PBEsol predicts that N1 Nb1 Zr3 (#221) (remark: doubtful: two programs disagree under PBEsol) has a cell volume per atom of 18 Å3/atom.